Calculated properties

spinel magnesium indium sulfide
functional: r2SCAN+rVV10
net moment: 0.0 μB per atom

V5Si3N [P6_3/mcm]
functional: r2SCAN
net moment: 0.0 μB per atom

Sb2Se2S [Pnma]
functional: r2SCAN+rVV10
net moment: 0.0 μB per atom

Li2AcIn [Fm-3m]
functional: r2SCAN+rVV10
net moment: 0.0 μB per atom

α-tin [Fd-3m]
functional: r2SCAN
net moment: 0.0 μB per atom

Mg2Cs3H7 [P2_1/m]
functional: r2SCAN
net moment: 0.0 μB per atom

MnMgCa3O6 [R-3c]
functional: r2SCAN+U
net moment: 0.0 μB per atom

Co2Sm3Ge4 [C2/m]
functional: r2SCAN
remark: 4f moments left out
net moment: 0.0 μB per atom

Be3ZnSe4 [I-42m]
functional: r2SCAN
net moment: 0.0 μB per atom

MgY6Si2Se14 [P3]
functional: r2SCAN
net moment: 0.0 μB per atom

CaNiIn5 [P4/mmm]
functional: revTPSS
net moment: 0.0 μB per atom

Al4ZnAs4Se [R3m]
functional: r2SCAN+rVV10
net moment: 0.0 μB per atom

Al3Fe3Ge2 [P-1]
functional: r2SCAN
net moment: 0.0 μB per atom

clinopyroxene MnCaSi2O6
functional: r2SCAN+U
net moment: 0.0 μB per atom

Ra2HCl2F [P4/nmm]
functional: r2SCAN
net moment: 0.0 μB per atom

zinc-blende cadmium(II) sulfide
functional: HSE06
net moment: 0.0 μB per atom

Mn4YB4 [P2/c]
functional: r2SCAN
net moment: 0.0 μB per atom

Hg3Te2S [P3m1]
functional: r2SCAN+rVV10
net moment: 0.0 μB per atom

Co3YGeB [P6/mmm]
functional: r2SCAN
remark: the magnetic order is undecided
net moment: 0.0 μB per atom

Ti2C [Fd-3m]
functional: r2SCAN
net moment: 0.0 μB per atom

IrFe2Si [F-43m]
functional: r2SCAN
net moment: 1.3 μB per atom

BeZnSi2N4 [Pc]
functional: r2SCAN
net moment: 0.0 μB per atom

Zr2Ti3Ge4 [Pnma]
functional: r2SCAN
net moment: 0.0 μB per atom

monazite-type CaSeO4 [P21/c]
functional: r2SCAN
net moment: 0.0 μB per atom

AlTa3C2 MAX phase
functional: r2SCAN
net moment: 0.0 μB per atom

LaFe3(BO3)4 (lanthanum iron borate) [R32]
functional: r2SCAN+U
net moment: 0.0 μB per atom

CeRh2 [Fd-3m]
functional: r2SCAN
net moment: 0.2 μB per atom

BeCdSi2As4 [I-4]
functional: r2SCAN
net moment: 0.0 μB per atom

Mn2HfO6 [Pbcn]
functional: r2SCAN+U
net moment: 0.0 μB per atom

Sb2S [P-3m1]
functional: vdW-DF-cx
net moment: 0.0 μB per atom

Al5Ti2Sc [I4/mmm]
functional: r2SCAN
net moment: 0.0 μB per atom

GaNi2As [P2_1/c]
functional: r2SCAN
net moment: 0.0 μB per atom